First-principles data

α-cristobalite SiO<sub>2</sub>(101) with OSiMe3 and OH coverages of 2.4 and 2.4 nm⁻², reacted SiF2 (turned into CH3F2Si (with CH3 from the slab, on Si)), coverage 0.61 per nm² by r2SCAN on r2SCAN+rVV10 geometries (remark: one of several forms of this termination; other products may be lower) => shift of the vacuum level by the adsorbate (relative to the adsorbate-free surface) 0.16 eV
bare Ge(100) p(2×2) surface with tilted dimers, adsorbed product of the step SiH2(NEt2)2 → SiH2(NEt2)* + NEt2*, coverage 0.78 per nm² by r2SCAN on r2SCAN+rVV10 geometries (remark: the product may have lower forms) => shift of the vacuum level by the adsorbate (relative to the adsorbate-free surface) -0.54 eV
OH-terminated m-HfO<sub>2</sub>(-111) (terminal OH: 2.3 nm⁻², bridging OH: 2.3 nm⁻²), intact adsorbed C2H2, coverage 0.76 per nm² by r2SCAN on r2SCAN+rVV10 geometries (remark: a bond of the surface opens) => shift of the vacuum level by the adsorbate (relative to the adsorbate-free surface) 0.02 eV
hydroxylated wurtzite ZnO(10-10) with 3.0 terminal OH, 3.0 bridging OH and 3.0 H<sub>2</sub>O per nm², adsorbed product of the step O-H* + TiCl4 → O-TiCl3* + HCl, coverage 0.75 per nm² by r2SCAN on r2SCAN+rVV10 geometries (remark: the product may have lower forms) => shift of the vacuum level by the adsorbate (relative to the adsorbate-free surface) 1.31 eV
ZrO<sub>2</sub>(-111) (monoclinic, clean surface), intact adsorbed O3, coverage 0.75 per nm² by r2SCAN on r2SCAN+rVV10 geometries => shift of the vacuum level by the adsorbate (relative to the adsorbate-free surface) 0.12 eV
Si(110) with a full monolayer of H, one bound to each top Si atom, adsorbed product of the step Si-H* + SiH3(NiPr2) → Si-SiH3* + HNiPr2, coverage 0.80 per nm² by r2SCAN on r2SCAN+rVV10 geometries (remark: the product may have lower forms) => shift of the vacuum level by the adsorbate (relative to the adsorbate-free surface) 0.03 eV